Calculated properties

| Formula | Space group | Case | Method | Result |
|---|---|---|---|---|
| CuMg4P3 | P-6m2, No. 187 | at a pressure of 1 GPa | GGA-PBE | density of states N(E) averaged over approximately EF ± 0.2 eV 0.318 states/eV per atom |
| Y4HfZrO10 | Amm2 | - | GGA-PBE | d_max from Y to its first coordination shell 2.452 Å |
| ordered Ga0.5Al0.5P0.5Sb0.5 | R3m, No. 160 | - | GGA-PBEsol | ΔEf -0.18 eV atom⁻¹ |
| YPtCu4 | F-43m, No. 216 | - | PET-OMat-S (machine-learned potential) | arithmetic mean of the Voigt and Reuss shear moduli 40.39 GPa; VRH-averaged elastic modulus E 109.5 GPa; stiffness matrix element C11 176.5 GPa; stiffness matrix element C12 100.8 GPa; stiffness matrix element C44 42.18 GPa |